DFT results

cristobalite-like germanium(IV) selenide (space group I-42d, #122), Mg interstitial / r2SCAN+rVV10 (remark: this charge state isn't settled) / distance from the Mg atom to its nearest neighbour, Se (charge -2) 2.56 Å